reaction Cu(hfac)(cod)(g) + Al(CH3)3(g) → Cu(s) + Al(hfac)(CH3)2(g) + cod(g) + CH3(g), cod: 1,5-cyclooctadiene, hfac: hexafluoroacetylacetonate | optB88-vdW//rev-vdW-DF2 (remark: this method missed its lab check, putting depositions too far uphill) | reaction energy from total electronic energies: -0.18 eV | ΔG at 200 °C with each gas at 1 bar: -0.93 eV | ΔG at 300 °C with each gas at 1 bar: -1.07 eV | ΔG at 400 °C with each gas at 1 bar: -1.21 eV
reaction Mo((CH3)3CN)2Cl2(g) + 1/2 Si2H6(g) → Mo(s) + 2 CH3C(CH2)CH3(g) + SiCl2(g) + 5/2 H2(g) + N2(g) | r2SCAN+rVV10//rev-vdW-DF2 (remark: this method missed its lab check, putting depositions too far uphill) | reaction energy from total electronic energies: 3.20 eV | ΔG at 200 °C with each gas at 1 bar: -0.73 eV | ΔG at 300 °C with each gas at 1 bar: -1.43 eV | ΔG at 400 °C with each gas at 1 bar: -2.14 eV
reaction Ti(CH3)Cl3(g) + 2 SiH3N(CH3)2(g) → TiSi2(s) + 2 CH3NCH2(g) + 2 H2(g) + CH4(g) + 3 HCl(g) | r2SCAN+rVV10//rev-vdW-DF2 (remark: this method missed its lab check, putting depositions too far uphill) | reaction energy from total electronic energies: 4.39 eV | ΔG at 200 °C with each gas at 1 bar: 1.22 eV | ΔG at 300 °C with each gas at 1 bar: 0.63 eV | ΔG at 400 °C with each gas at 1 bar: 0.05 eV
the reaction W((CH3)3CN)2(N(CH3)2)2(g) → W(s) + 2 CH3C(CH2)CH3(g) + 4 HCN(g) + 5 H2(g) | RPBE//rev-vdW-DF2 (remark: this method missed its lab check, putting depositions too far uphill) | reaction energy from total electronic energies: 7.55 eV | ΔG at 200 °C with each gas at 1 bar: -0.81 eV | ΔG at 300 °C with each gas at 1 bar: -2.25 eV | ΔG at 400 °C with each gas at 1 bar: -3.69 eV
the reaction Ir(hfac)(CO)2(g) + CH3CH2I(g) + 3/2 H2(g) → Ir(s) + 2 CF3CHO(g) + C2H2(g) + 2 CO(g) + CH4(g) + HI(g), hfac: hexafluoroacetylacetonate | rev-vdW-DF2 (remark: this method missed its lab check, putting depositions too far uphill) | reaction energy from total electronic energies: 4.21 eV | ΔG at 200 °C with each gas at 1 bar: 1.10 eV | ΔG at 300 °C with each gas at 1 bar: 0.50 eV | ΔG at 400 °C with each gas at 1 bar: -0.09 eV
the reaction MoCl5(g) + 13 SiHCl3(g) → MoSi2(s) + 11 SiCl4(g) + 13/2 H2(g) | rev-vdW-DF2 (remark: this method missed its lab check, putting depositions too far uphill) | reaction energy from total electronic energies: -4.42 eV | ΔG at 200 °C with each gas at 1 bar: -5.31 eV | ΔG at 300 °C with each gas at 1 bar: -5.44 eV | ΔG at 400 °C with each gas at 1 bar: -5.58 eV
the reaction CoH(PF3)4(g) + 4/3 O3(g) → Co(s) + 4 POF3(g) + 1/2 H2(g) | r2SCAN+rVV10//rev-vdW-DF2 (remark: this method missed its lab check, putting depositions too far uphill) | reaction energy from total electronic energies: -12.07 eV | ΔG at 200 °C with each gas at 1 bar: -13.41 eV | ΔG at 300 °C with each gas at 1 bar: -13.68 eV | ΔG at 400 °C with each gas at 1 bar: -13.94 eV
reaction Co(iPr-dad)2(g) + 2 SiH4(g) → CoSi2(s) + 2 iPr-dad(g) + 4 H2(g), iPr-dad: 1,4-diisopropyl-1,4-diazabutadiene | rev-vdW-DF2 (remark: this method missed its lab check, putting depositions too far uphill) | reaction energy from total electronic energies: -1.23 eV | ΔG at 200 °C with each gas at 1 bar: -3.28 eV | ΔG at 300 °C with each gas at 1 bar: -3.66 eV | ΔG at 400 °C with each gas at 1 bar: -4.06 eV
the reaction Ru(chd)(CO)3(g) + O3(g) → Ru(s) + C6H6(g) + 3 CO2(g) + H2(g), chd: 1,3-cyclohexadiene | r2SCAN+rVV10//rev-vdW-DF2 (remark: this method missed its lab check, putting depositions too far uphill) | reaction energy from total electronic energies: -8.60 eV | ΔG at 200 °C with each gas at 1 bar: -10.46 eV | ΔG at 300 °C with each gas at 1 bar: -10.81 eV | ΔG at 400 °C with each gas at 1 bar: -11.16 eV
reaction Pt(acac)2(g) + 2 AlH3(N(CH3)3)(g) → Pt(s) + 2 AlH2(acac)(g) + 2 N(CH3)3(g) + H2(g), acac: acetylacetonate | rev-vdW-DF2 (remark: this method missed its lab check, putting depositions too far uphill) | reaction energy from total electronic energies: -3.75 eV | ΔG at 200 °C with each gas at 1 bar: -5.30 eV | ΔG at 300 °C with each gas at 1 bar: -5.59 eV | ΔG at 400 °C with each gas at 1 bar: -5.88 eV
overall reaction 5 Ti(CH3)Cl3(g) + 21 SiH3Cl(g) → Ti5Si3(s) + 18 SiH2Cl2(g) + 11 H2(g) + 5 CH4(g) | rev-vdW-DF2 (remark: this method missed its lab check, putting depositions too far uphill) | reaction energy from total electronic energies: -4.91 eV | ΔG at 200 °C with each gas at 1 bar: -7.82 eV | ΔG at 300 °C with each gas at 1 bar: -8.46 eV | ΔG at 400 °C with each gas at 1 bar: -9.10 eV
the reaction Sc(MeCp)3(g) + SiH3N(CH3)2(g) → ScSi(s) + 3 cyclo[C(CH2)CHCHCHCH](g) + CH3NCH2(g) + 7/2 H2(g) | rev-vdW-DF2 (remark: this method missed its lab check, putting depositions too far uphill) | reaction energy from total electronic energies: 6.87 eV | ΔG at 200 °C with each gas at 1 bar: 2.56 eV | ΔG at 300 °C with each gas at 1 bar: 1.82 eV | ΔG at 400 °C with each gas at 1 bar: 1.07 eV
reaction Ni(acac)2(g) + 3 N2H4(g) → Ni(s) + 6 HCN(g) + 4 CO(g) + 10 H2(g), acac: acetylacetonate | r2SCAN+rVV10//rev-vdW-DF2 (remark: this method missed its lab check, putting depositions too far uphill) | reaction energy from total electronic energies: 15.24 eV | ΔG at 200 °C with each gas at 1 bar: 1.60 eV | ΔG at 300 °C with each gas at 1 bar: -0.65 eV | ΔG at 400 °C with each gas at 1 bar: -2.92 eV
reaction Rh(Me-amd)(CO)2(g) + O2(g) → Rh(s) + CH3NC(CH3)NCH2(g) + 2 CO2(g) + 1/2 H2(g), Me-amd: N,N'-dimethylacetamidinate | rev-vdW-DF2 (remark: this method missed its lab check, putting depositions too far uphill) | reaction energy from total electronic energies: -3.90 eV | ΔG at 200 °C with each gas at 1 bar: -4.80 eV | ΔG at 300 °C with each gas at 1 bar: -4.96 eV | ΔG at 400 °C with each gas at 1 bar: -5.12 eV